r²SCAN+U predicts that sellaite (magnesium fluoride) has a formation energy of -3.8 eV per atom. In the lab, it shows a formation enthalpy of -1124.2 kJ/mol (sellaite, 298 K).
r²SCAN gives Mg$_{6}$Sc$_{7}$Ti$_{5}$S$_{24}$ [P$\bar{3}$m1] a formation energy of -1.9 eV per atom.
r²SCAN+rVV10 gives Tl$_{9}$InTe$_{6}$ [I4/m] a formation energy of -0.4 eV per atom.
r²SCAN+rVV10 gives HgZnAs4 [Pc] a formation energy of -0.1 eV per atom.
r²SCAN+U gives FePO$_{4}$ (iron(III) phosphate) [P$\bar{1}$] a formation energy of -1.9 eV per atom. As measured, FePO4 (phase not stated) has a formation enthalpy of -299.6 kcal/mol (298 K).
r²SCAN+rVV10 predicts that Bi$_{2}$Sn$_{3}$Te$_{3}$ [Pm$\bar{3}$m] has a formation energy of -0.1 eV per atom.
r²SCAN gives Fe5Pd [P-3m1] a formation energy of 0.0 eV per atom.
r²SCAN+U predicts that DyNiPtO$_{4}$ [P2] has a formation energy of -1.8 eV per atom.
r²SCAN+D4 predicts that GeBi$_{2}$Po$_{2}$Te$_{2}$ [R$\bar{3}$m] has a formation energy of -0.1 eV per atom.
r²SCAN gives SrW$_{5}$Si$_{3}$ [P4/nmm] a formation energy of -0.1 eV per atom.
r²SCAN predicts that ErHfZnSi$_{2}$ [Cmcm] has a formation energy of -0.7 eV per atom.
r²SCAN+rVV10 predicts that Cu2HgSn2O4 [P-3m1] has a formation energy of -0.9 eV per atom.
r²SCAN gives MoCu3 [P-1] a formation energy of 0.0 eV per atom.
r²SCAN gives PrCoH [I4$_{1}$/amd] (no spin) a formation energy of -0.1 eV per atom.
r²SCAN+rVV10 predicts that ZnNiSb$_{2}$S$_{5}$ [P3m1] has a formation energy of -0.4 eV per atom.
r²SCAN predicts that VCrCo2Si2 [P21/m] has a formation energy of -0.5 eV per atom.
r²SCAN predicts that Sr$_{3}$La$_{2}$Sb$_{4}$ [P4$_{1}$] has a formation energy of -1.4 eV per atom.
r²SCAN gives Al$_{3}$NbO$_{6}$ [Cmcm] a formation energy of -3.1 eV per atom.
r²SCAN gives La$_{2}$Nb$_{3}$Sn$_{5}$ [Fmmm] (no spin) a formation energy of -0.5 eV per atom.
r²SCAN+U gives Sr$_{3}$Cu$_{2}$Tc$_{3}$O$_{10}$ [P1] a formation energy of -2.1 eV per atom.
r²SCAN gives Ba₂CrRuO₆ [P-6m2] a formation energy of -2.4 eV per atom.
r²SCAN predicts that LiY [Pm$\bar{3}$m] has a formation energy of 0.2 eV per atom.
r²SCAN predicts that InVO$_{4}$ (indium vanadate) [P2$_{1}$/m] has a formation energy of -2.1 eV per atom.
r²SCAN+rVV10 gives Sc$_{2}$Ge$_{2}$Te$_{5}$ [P2$_{1}$/m] a formation energy of -0.8 eV per atom.
r²SCAN+U gives YFeSc$_{2}$O$_{6}$ [Pc] a formation energy of -3.4 eV per atom.
r²SCAN gives Y$_{7}$Ge [P2$_{1}$/c] a formation energy of -0.3 eV per atom.
r²SCAN gives LiBaAcIrO$_{6}$ [F$\bar{4}$3m] a formation energy of -2.3 eV per atom.
r²SCAN gives Au$_{2}$TiSi [P4/nmm] a formation energy of -0.3 eV per atom.
r²SCAN+U+rVV10 predicts that VSbO4Se [P21] has a formation energy of -1.7 eV per atom.
r²SCAN+U+rVV10 predicts that Co$_{2}$B$_{6}$O$_{9}$F$_{3}$(NO$_{3}$) [P3] has a formation energy of -2.2 eV per atom.
r²SCAN predicts that ScNb$_{2}$Pd [Pmma] has a formation energy of -0.4 eV per atom.
r²SCAN gives Ag$_{2}$GaAlO$_{4}$ [C2/m] a formation energy of -1.8 eV per atom.